Simulation summary

Compound; Space group; System; Method; Remark; Result
LaNiGa; C2/m, No. 12; -; DFT (r2SCAN); -; "λ_ep 0.778; electronic mean free path ℓ at 300 K 2.862 nm"
CaAgSi3; I4mm; -; DFT (r2SCAN); -; "mass density 4.121 g cm⁻³; ⟨d_NN⟩ 2.630 Å; a 4.278 Å; c lattice constant 10.23 Å; ⟨d⟩ from the Ag site to its 5 NNs 2.539 Å"
Ta2TiSi3C6; P3m1, No. 156; [0001]–[11-20] shear strain: +3.6%; DFT (r2SCAN); -; "N(E) within ~0.4 eV of E_F 0.288 states/eV per atom; total energy per atom referenced to zero strain 2.716 meV per atom; shear stress 2.016 GPa"
MgIr2Sn2; P-3m1, No. 164; +0.75% isotropic strain within the (11-20) plane; OFR2; -; "N(E) within ~0.2 eV of E_F 0.391 states/eV per atom; total energy per atom referenced to zero strain 1.565 meV per atom; average in-plane stress (σ_xx + σ_yy)/2 (tensile > 0) 1.730 GPa"
LiHfNO; Pmmn, No. 59; -; HSE06+BSE; -; refractive index at 589 nm including excitonic effects 2.495
Sr3CaAu4As4; C2/m, No. 12; -; DFT-PBEsol; -; E_form -0.92 eV atom⁻¹
Cs4Au2SbP; Amm2; -; LAK; -; hole effective mass (harmonic mean over directions) 1.058 m_e
SnGeSi6; P3m1, No. 156; -; DFT (LDA); -; lowest zone-centre optic mode frequency (negative when imaginary) 55.39 cm⁻¹
Sc2InAl2N5; R-3m, No. 166; -2.4% isotropic strain within the (0001) plane; DFT-PBEsol; without LO-TO splitting; highest optical phonon frequency at Γ 743 cm⁻¹
CsSbCl6; R-3, No. 148; -1.2% isotropic strain within the (0001) plane; PET-OMat-S (machine-learned potential); -; "total energy per atom referenced to zero strain 0.228 meV per atom; average in-plane stress (σ_xx + σ_yy)/2 (tensile > 0) -0.090 GPa"
Ga3BN3As; P3m1, No. 156; -; hybrid DFT (HSE06); -; E_form -0.10 eV atom⁻¹
Zn5S4Se; R3m; -; DFT-PBEsol; -; volume per atom 19.8 Å³/atom